DFT results

At the r2SCAN level, Ba$_3$CdTc$_2$O$_9$ (No. 164) shows a magnetic moment per atom of 0.00 μ_B/atom.
According to r2SCAN, Cs$_2$AlPu$_3$O$_{12}$ (No. 166) has a mean atomic volume of 16.7 Å³ per atom.
At the r2SCAN level, K$_2$Li$_2$SiO$_4$ (No. 2) shows a mean net atomic charge of K from Bader analysis of 0.84 e, a mean net atomic charge of Li from Bader analysis of 0.88 e, a mean net atomic charge of Si from Bader analysis of 3.28 e and a mean net atomic charge of O from Bader analysis of -1.68 e.
At the r2SCAN+U level, NiMnTaO6 (P42nm) shows a Ni-projected spin moment magnitude from a calculation with spin-orbit coupling of 1.17 μ_B, a Mn-projected spin moment magnitude from a calculation with spin-orbit coupling of 2.65 μ_B and a net spin magnetic moment including spin–orbit interaction of 4.00 μB per formula unit.
At the r2SCAN+rVV10 level, Bi3Te2Se2 (C2/m) shows a CIE L* of 80, an a* of -3, a b* of -5 and a colour coordinate C* (CIELAB) of 6.
According to r2SCAN, Zr2PdCu3In2 (P-4m2) has an interband ε$_2$ at 0.5 eV of 34, an interband ε$_2$ at 0.75 eV of 24, an interband ε$_2$ at 1 eV of 21, an interband ε$_2$ at 1.25 eV of 21, an interband ε$_2$ at 1.5 eV of 20 and an interband ε$_2$ at 2 eV of 14.
According to r2SCAN+rVV10, C$_{30}$H$_{18}$O$_6$ (No. 2) has an effective mass of electrons of 5.10 mₑ.
According to r2SCAN, Mg$_5$Pd$_4$Al (No. 123) (remark: metallic, and in good metals electrons carry most of the heat) has a Pugh's ductility index (B/G) of 2.83, a compressional wave velocity of 4.76 km s⁻¹, a transverse acoustic velocity of 2.33 km s⁻¹, an average speed of sound of 2.62 km s⁻¹, a T$_{Debye}$ of 308 K and a κ$_{min}$ of 0.82 W/(m K).
According to r2SCAN, Ba2Co2As2N (P-1) has a magnetic moment per atom of 0.00 μ_B/atom.
According to r2SCAN, MgTaPd6 (P4/mmm) has a shortest Pd–Pd distance of 2.74 Å, a Ta–Pd nearest-neighbor distance of 2.74 Å and a Mg–Pd nearest-neighbor distance of 2.79 Å.
At the r2SCAN+rVV10 level, LiInAlBr$_5$ (No. 15) shows an Al–Br nearest-neighbor distance of 2.31 Å, a Li–Br nearest-neighbor distance of 2.45 Å and an In–Br nearest-neighbor distance of 2.95 Å.
According to r2SCAN+rVV10, C$_{10}$H$_8$I$_3$N$_2$Sb (No. 2) has a C44 of 3.4 GPa, a C55 of 4.3 GPa, a C66 of 24.9 GPa, a C14 of -1.3 GPa, a C15 of 1.5 GPa and a C16 of 10.6 GPa.
At the r2SCAN+rVV10 shifted to the HSE06 gap level, Cs$_4$Li$_2$BiSb (No. 187) shows an index of refraction at 589 nm for light polarized perpendicular to the c-axis of 2.77 and a refractive index n$_c$ at 589 nm of 3.60.
At the HSE06 level, LiCa$_4$F$_{10}$ (No. 12) shows a calculated band gap of 3.74 eV.
According to r2SCAN, ZrV$_2$Pd$_9$ (No. 166) has a V quadrupolar coupling constant C$_Q$ (absolute value) of 0.160 MHz and a highest NQR transition frequency for V of 0.034 MHz.
At the r2SCAN level, Hf$_3$NbC$_4$ (No. 65) shows a small-sphere absorption in water over the 400–700 nm range of 11 μm²/μm³ and a small-sphere absorption in water over the 700–1350 nm range of 11 μm²/μm³.
According to r2SCAN+rVV10, VSbSe$_4$ (No. 12) has an in-plane electron effective mass of 0.40 mₑ, an n-type DOS effective mass of 1.5 mₑ, a CB effective density of states at 300 K of 4.8e+19 cm^-3, an energy separation to the next conduction band of the same spin of 0.20 eV, a hole effective mass m$_h$* of 0.47 mₑ and an in-plane hole mass of 2.0 mₑ.
According to r2SCAN, V$_9$O$_{21}$(PO$_4$) (No. 82) has an enthalpy of formation of -2.41 eV per atom.
According to r2SCAN, pyrochlore Y$_2$Ir$_2$O$_7$ has a mean Y Bader volume of 12.1 Å3, a mean Ir Bader volume of 12.6 Å3 and a mean O Bader volume of 11.7 Å3.
According to r2SCAN, Sr$_2$CaTi$_3$O$_9$ (No. 1) has a Ti–O nearest-neighbor distance of 1.87 Å, a Ca–O nearest-neighbor distance of 2.42 Å and a Sr–O nearest-neighbor distance of 2.50 Å.
According to r2SCAN, CaAgSn$_2$ (No. 123) has a width of the hyperbolic frequency range of 0.00 eV and an avg. Im ε$_{inter}$ for λ from 800 to 2500 nm of 41.
According to r2SCAN, Li$_4$(OH)$_3$I (No. 11) has an enthalpy of formation of -1.62 eV per atom.
According to r2SCAN+rVV10, CsEuZnTe$_3$ (No. 63) has an enthalpy of formation of -1.19 eV per atom.
According to r2SCAN, Rh$_3$Zn$_2$Al (No. 65) has a maximum ρλ over the transport axes of 10.8 ×10⁻¹⁶ Ω m².
At the r2SCAN level, Ba$_2$Au$_2$Al (No. 12) shows a Ba 5d PDOS at E$_F$ (states/eV/Ba atom) of 0.79, an Au 5d PDOS at E$_F$ (states/eV/Au atom) of 0.060 and an Al 3p PDOS at E$_F$ (states/eV/Al atom) of 0.61.
At the r2SCAN level, SrRhCuH$_6$ (No. 149) shows an effective mass of conduction electrons within the a–b plane of 0.72 mₑ and an effective mass of electrons along the crystallographic c axis of 0.75 mₑ.
At the r2SCAN level, Ti$_3$Se (No. 82) shows a shear modulus of 62.9 GPa, an elastic modulus of 164 GPa, a ν of 0.30, a mass density of 5.69 g/cm^3, an incompressibility K of 136 GPa and a universal anisotropy of 0.15.
At the r2SCAN level, Ba$_2$PdPt$_3$Sb$_4$ (No. 115) shows a Ba 5p PDOS per atom integrated over occupied states of 6.0, a barium 5p band centre (filled states only, Fermi level at zero) of -13.47 eV, a Pd 4d PDOS per atom integrated over occupied states of 9.4, a palladium 4d band centre (filled states only, Fermi level at zero) of -2.93 eV, a Pt 5d PDOS per atom integrated over occupied states of 9.2 and a platinum 5d band centre (filled states only, Fermi level at zero) of -3.44 eV.
At the r2SCAN level, CoNiRhIr (No. 160) shows an unscreened plasma frequency of 5.40 eV, an rms band velocity at the Fermi level of 4.17 ×10⁵ m/s, a product of resistivity and mean free path of 7.55 ×10⁻¹⁶ Ω m², a lowest Drude plasma frequency of 2.70 eV, a largest intraband plasma frequency of 6.33 eV and a best-axis ρλ of 5.58 ×10⁻¹⁶ Ω m².
At the r2SCAN level, CdZn3O4 (Pmn21) shows a bulk modulus K of 138 GPa.
According to r2SCAN+rVV10, Li$_3$DyEr$_2$Te$_6$ (No. 12) has an effective mass of electrons of 0.39 mₑ.
According to r2SCAN+rVV10, Tl$_3$PaPu$_3$S$_8$ (No. 166) has an effective mass of electrons of 37.00 mₑ.